r2SCAN predicts that BaYPd2Ga2 (P-3m1) has a states at the Fermi level per eV per atom of its element (Ba 5d) of 0.59, a states at the Fermi level per eV per atom of its element (Y 4d) of 0.72, a states at the Fermi level per eV per atom of its element (Pd 4d) of 0.23, a states at the Fermi level per eV per atom of its element (Ga 4s) of 0.031 and a states at the Fermi level per eV per atom of its element (Ga 4p) of 1.05.
r2SCAN predicts that CMnSi₂WY₂ (Cm) has an electrons per atom (filled shells, Y 4d) of 2.1, an electrons per atom (filled shells, W 5d) of 5.1, a band centre from the Fermi level (filled shells, W 5d) of -2.91 eV, an electrons per atom (filled shells, Mn 3d) of 5.8, a band centre from the Fermi level (filled shells, Mn 3d) of -2.46 eV and an electrons per atom (filled shells, Si 3p) of 3.0.
r2SCAN+U predicts that TlBe2PuF8 (P-1) has a site moments (Pu) of 4.41 μB.
r2SCAN gives Cu₃SeTe₂ (Imm2) an absorption of a small sphere in water (400 to 700 nm) of 54 μm²/μm³ and an absorption of a small sphere in water (700 to 1350 nm) of 3.9 μm²/μm³.